Computed values

We ran PBEsol on HSE06 geometries on iron incorporated on the germanium sublattice (FeGe) in rutile GeO2 (charge 0, spin 1, about D2h symmetry, nucleus: Ge with 6 O at 1.87 to 1.91 Å, 2.86 Å from the atom with the most spin, mean of 2 alike) and found that its ⁷³Ge quadrupolar coupling constant is 18.2 MHz and its Voronoi spin population of the atom is -0.002 electrons.